compound & symmetry & case & method & net spin moment [μ_B/atom] \\
\hline
Co$_3$FeGa$_2$(110) surface & No. 123 & thickness t = 6.0 Å & HSE06 & 1.28 \\